Simulation summary

When thermal ALD of Co on Co(0001) from Co(iPr-amd)2, then O2, then CH3OH (doses: 10 Pa for 2 s then 100 Pa for 10 s then 100 Pa for 10 s, with 5 s purges, iPr-amd: N,N'-diisopropylacetamidinate) is calculated with a mean-field microkinetic model on optB88-vdW//rev-vdW-DF2 (worse than guessing on published processes) (remark: this model missed its lab check; the precursor already loosens a ligand as it lands; the model has no sink for the precursor's carbon, so any that stays limits growth; saturation is unsure, as dense layers rebuild the surface; no growth of Co, with solid Co3O4 favoured; that may be false, as this functional puts deposition too far uphill), the net Co growth per cycle at 100 °C is 0.00 atoms/nm² and the net Co growth per cycle at 200 °C is 0.00 atoms/nm².